rhombohedral Ba<sub>2</sub>PtAl (R3m, rhombohedral), (11-20)-oriented surface, film thickness 8.9 Å by HSE06 -> calculated energy band gap 0.00 eV
cubic Ti<sub>3</sub>In (Fm-3m, cubic) by HSE06 -> calculated energy band gap 0.00 eV